First-principles data

## tetragonal BaCaSbF [P4/nmm], fixed BaCaAsF cell
DD-PBE0 results
calculated lowest direct band-gap energy E_dir: 1.982 eV

## orthorhombic AuGaSSe [I2_12_12_1], fixed AgGaSSe cell
HISS results
calculated lowest direct band-gap energy E_dir: 1.167 eV